{"compound": "La6CuAg5", "space_group": "Cmmm", "method": "r2SCAN", "mean atoms-in-molecules (AIM) charge on La [e]": 1.30, "mean atoms-in-molecules (AIM) charge on Cu [e]": -1.30, "mean atoms-in-molecules (AIM) charge on Ag [e]": -1.30}
{"compound": "YScO3", "space_group": "Ibca", "method": "r2SCAN", "incompressibility [GPa]": 162}
{"compound": "Au7Al5", "space_group": "C2/m", "method": "r2SCAN", "ρλ product along the least favorable axis [×10⁻¹⁶ Ω m²]": 16.4}
{"compound": "Au2Zn4Sn", "space_group": "P42/mnm", "method": "r2SCAN", "400–700 nm absorption cross section per volume of a sphere in water in the small-particle limit [μm²/μm³]": 10, "700–1350 nm absorption cross section per volume of a sphere in water in the small-particle limit [μm²/μm³]": 2.2}
{"compound": "Ba2LaNpS6", "space_group": "P21/c", "method": "r²SCAN+rVV10", "closest Np–S contact distance [Å]": 2.59, "closest La–S contact distance [Å]": 2.82, "closest Ba–S contact distance [Å]": 3.14}
{"compound": "Ca2NiPt2", "space_group": "Immm", "method": "r2SCAN", "density of states at the Fermi energy including spin-orbit interaction [per eV per atom]": 0.38, "cohesive energy including spin-orbit coupling [eV atom⁻¹]": 4.56}
{"compound": "YbRhSn", "space_group": "P-62m", "method": "r2SCAN", "incompressibility [GPa]": 102}
{"compound": "RuPtAg", "space_group": "P4/nmm", "method": "r2SCAN", "D(EF) [per eV per atom]": 0.64}